optB88-vdW//rev-vdW-DF2 run on reaction Ru(C2H5)Cp(CO)2* → Ru(CH3CH)Cp(CO)2* + H* on Ru(0001) precovered with 3.1 C2H5 per nm², 1.59 nm² of surface per periodic cell (remark: the same calculation in rev-vdW-DF2 missed its lab check on clean surfaces' barriers; the barrier may be too high, as the path starts above the reactants' lowest state) finished: activation barrier from the adsorbed reactant = 0.69 eV, energy of the transition state relative to the gas-phase reactant = -2.06 eV, energy of the transition state less that on the clean surface, both relative to the gas = 0.23 eV
RPBE//rev-vdW-DF2 run on reaction Mo((CH3)3CN)2(N(CH3)2)2* → Mo((CH3)3CN)2(CH3NCH2)(N(CH3)2)* + H* on Mo(110) precovered with 11.4 Si per nm², 1.75 nm² of surface per periodic cell (remark: the surface itself rearranges; the barrier may be too high, as the path starts above the reactants' lowest state; the reactant is unbound in this method, so this means little) finished: activation barrier from the adsorbed reactant = 1.10 eV